Simulation summary

- Rb3NiCl5 (space group P63/mcm): r2SCAN+U ΔHf -1.75 eV/atom
- Ag1 O8 Re2 (space group P-1, No. 2): DFT-r2SCAN ΔHf -1.41 eV/atom
- Bi2 Mn3 Sb1 (space group P6_3/mmc, No. 194): DFT-r2SCAN ΔHf -0.10 eV/atom
- C5 Mo1 Zr4 (space group I4/m, No. 87): DFT-r2SCAN ΔHf -0.77 eV/atom
- Ba2 Hf1 O6 Zr1 (space group P4/mmm, No. 123): DFT-r2SCAN ΔHf -3.62 eV/atom
- ZnAl2S4 (space group Fd-3m): DFT-r2SCAN ΔHf -1.20 eV/atom
- Ta2NiTe2 (space group C2/m): r2SCAN+rVV10 ΔHf -0.28 eV/atom
- Mn4Fe2BeSi2 (space group Amm2): DFT-r2SCAN ΔHf -0.22 eV/atom
- Ga1 Hf1 Rh2 (space group Fm-3m, No. 225): DFT-r2SCAN ΔHf -0.94 eV/atom
- Fe2 Gd1 O6 Y1 (space group Pmc2_1, No. 26): r2SCAN+U ΔHf -2.80 eV/atom
- O6 Pb3 W1 (space group R3, No. 146): DFT-PBE ΔHf -1.55 eV/atom
- Ni1 O4 Sb2 (space group P4_2/mbc, No. 135): r2SCAN+U ΔHf -1.45 eV/atom
- F6 Fe1 Lu1 (space group R-3, No. 148): r2SCAN+U ΔHf -3.48 eV/atom
- full-Heusler YPd2Pb: DFT-PBE ΔHf -0.69 eV/atom
- NaGdSe2 (space group R-3m): DFT-PBE ΔHf -1.72 eV/atom
- C2 Mg1 Ni1 O6 (space group R-3, No. 148): DFT-r2SCAN ΔHf -1.81 eV/atom
- MgIrO4 (space group I41md): DFT-r2SCAN ΔHf -1.46 eV/atom
- F3 Li1 Sr1 (space group Pm-3m, No. 221): r2SCAN+rVV10 ΔHf -3.82 eV/atom
- CsLiSO4 (space group F-43m): DFT-HSE06 ΔHf -1.97 eV/atom
- potassium hexafluoroplumbate(IV) (K2PbF6) (space group P2_1/c, No. 14): r2SCAN+rVV10 ΔHf -2.64 eV/atom
- Co2 S12 Se3 (space group R3, No. 146): DFT-PBE ΔHf -0.10 eV/atom
- lithium titanosilicate (Li2TiSiO5) (space group P-1, No. 2): DFT-PBEsol ΔHf -2.73 eV/atom
- La3 Sb1 Se3 (space group R3c, No. 161): DFT-PBEsol ΔHf -1.84 eV/atom
- Ba2OBr2 (space group Ibam): r2SCAN+rVV10 ΔHf -2.75 eV/atom
- B1 Co2 Mn1 (space group Pnma, No. 62): DFT-r2SCAN ΔHf -0.27 eV/atom
- Al1 K1 O6 Si2 (space group I4_1, No. 80): r2SCAN0 ΔHf -3.10 eV/atom [measured: Al1 K1 O6 Si2 (leucite, I41/a): formation enthalpy -3029.2 kJ/mol (298 K)]
- Sc3IrC4 (space group Immm): DFT-PBE ΔHf -0.51 eV/atom
- Ta3NbIrPt3 (space group Pmm2), no spin: DFT-PBE ΔHf -0.61 eV/atom
- I2 Se1 Sr2 (space group Pnma, No. 62): r2SCAN+rVV10 ΔHf -2.08 eV/atom
- lithium tetrahydridoborate (LiBH4) (space group P31c, No. 159): DFT-r2SCAN ΔHf -0.34 eV/atom [measured: LiBH4 (Pnma): formation enthalpy -190.8 kJ/mol (298 K)]
- H2 Si3 (space group Pmna, No. 53): DFT-PBE ΔHf 0.02 eV/atom
- F1 Fe4 O9 P1 Si1 (space group Pmn2_1, No. 31): r2SCAN+U ΔHf -2.20 eV/atom